PBEsol ΔSCF on r2SCAN+rVV10 geometries run on bare (111)-oriented iridium surface, surface Ir atom (bonded to 9 Ir, and to Cl of the adsorbate; 0.1 Å above the adsorbate-free surface's top heavy atom; one of 4 alike) beside intact adsorbed WCl6, adsorbed at an areal density of 0.98/nm² (remark: its lab check passed, but had no case like this; at best metastable, as a reacted form is lower) finished: Ir 4f7/2 core-level binding energy (CLBE, Fermi-level reference, aligned to one measured peak) = 60.61 eV, binding energy offset of the iridium 4f7/2 photoemission peak from the substrate's own peak = -0.19 eV